First-principles data

LuAlTa₂N₄O₂ in Fmm2, #42 | HSE06 | me*: 0.33 m0
Pb2Zn4SSe5 in P3m1 | SOGGA11 | me*: 0.97 m0
C₅₀H₄₈N₆S₂ in P-1, #2 | mBEEF | me*: 2.28 m0
Y2Si2O7 in Fd-3m | PBEsol | me*: 1.20 m0
CaCdZnSe3 in Imm2 | HLE17 | me*: 0.25 m0
ordered WTe₀.₂₅S₁.₇₅ in R3m, #160 | rev-vdW-DF2 | me*: 0.57 m0
ordered AgBS₀.₅Se₁.₅ in C2, #5, C2 order with 33% unlike pairs | r²SCAN | me*: 0.32 m0
ordered Mg₀.₂₅Zn₀.₇₅Se in Cc, #9 | BLYP+U+D4 | me*: 0.13 m0
C18H10F2N2 in P21/c | MVS (remark: doubtful) | me*: 2.94 m0
KHg₂Cl₅ in Immm, #71 | r²SCAN | me*: 0.33 m0
KLiSn4Br10 in I422, on the lattice of KLiSn4I10 | r²SCAN (remark: doubtful) | me*: 0.53 m0
AgGaSe₂O₈ in C2/m, #12, +3.6% uniaxial strain along [001], other dimensions held | r²SCAN | me*: 0.42 m0
PbZnTe₂ in R3m, #160, +2% biaxial strain in the (0001) plane | optB88-vdW | me*: 0.22 m0
AgZnGaS₃ in Cm, #8, +2% biaxial strain in the (001) plane, other dimensions held | HLE17 | me*: 0.24 m0
Sr2OTe in P4/nmm, at 2 GPa | PBEsol | me*: 0.33 m0
Ga₂B₂P₃Sb in R3m, #160, +4.5% biaxial strain in the (0001) plane, other dimensions held | TASK | me*: 0.17 m0
chrysene (C₁₈H₁₂), at 1.5 GPa | HISS | me*: 0.96 m0
GaSe₂ in P1, #1, +0.8% uniaxial strain along [100] | SCAN | me*: 0.24 m0
rubidium uranate (Rb₂UO₄) in Cmmm, #65 | PBEsol (remark: doubtful) | me*: 6.29 m0
tantalum pentoxide (Ta₂O₅) in C2/m, #12, +0.8% uniaxial strain along [001] | r²SCAN (remark: doubtful: it relaxed to a cell whose proportions differ from the given one's by over 8%) | me*: 0.76 m0
MgSnC₂N₄ in R-3m, #166 | PBEsol | me*: 0.60 m0
C₄H₂N₄S₄ in C2/c, #15, at 1.5 GPa | HSE06+D3 (remark: doubtful: two programs disagree under rVV10) | me*: 2.53 m0
Na₂ZnSiS₄ in Pc, #7, on the lattice of Ag2ZnSiS4 | PBEsol | me*: 0.31 m0
C₈H₁₄O₄ in P1, #1, +1% biaxial strain in the (010) plane | HSE06+D3(BJ) (remark: doubtful) | me*: 5.58 m0